Simulation summary

compound, system, functional, remark, result
amorphous HfO2 with 6.7 OH per nm², "surface O atom (bonded to 2 Hf, and to Hf of the adsorbate; 1.4 Å below the adsorbate-free surface's top heavy atom) beside the adsorbed product of the step O-Hf(NEtMe)3* + H2O → O-Hf(NEtMe)2(OH)* + HNEtMe (earlier: Hf(NEtMe)4 binds at O-H and loses NEtMe as HNEtMe), coverage 0.84 per nm²", HSE06 ΔSCF on r2SCAN+rVV10 geometries, "its lab check passed, but had no case like this; one small patch, and a learned potential made the glass; the product may have lower forms", "O 1s binding energy (referenced to the vacuum level of the adsorbate-free surface, calibrated to one measured line) 534.48 eV; ΔBE(O 1s) vs. the substrate peak 0.13 eV"
amorphous Al2O3 with 7.2 F atoms/nm², "O atom (bonded to H and C; donating an H bond to O) of intact adsorbed hexafluoroacetylacetone (enol), coverage 0.90 per nm²", r2SCAN ΔSCF on r2SCAN+rVV10 geometries, "its lab check passed, but had no case like this; one small patch, and a learned potential made the glass; the surface is metastable, as it has a lower form", "O 1s binding energy (referenced to the vacuum level of the adsorbate-free surface, calibrated to one measured line) 540.57 eV; ΔBE(O 1s) vs. the substrate peak 2.86 eV; O 1s XPS shift due to initial-state effects, measured from the substrate's own peak 2.51 eV; final-state component of the O 1s CLS (referenced to the substrate line) 0.35 eV"